Calculated properties

Si(100)(2×1) with 0.5 ML OH and 0.5 ML H paired on each dimer, with OH confined to one side of the row, surface Si atom (bonded to 3 Si, and to Si of the adsorbate; 1.5 Å below the adsorbate-free surface's top heavy atom) beside reacted Si2H6 (split into SiH3 (on Si) and H4OSi (with OH from the slab, with no bond to the surface)), at a coverage of 0.85/nm² by r2SCAN+rVV10 (remark: other products may be lower) => min. Si-Si bond distance 2.36 Å, length of the longest silicon–silicon bond 2.41 Å, Si–Si bond distance to the adsorbed species 2.34 Å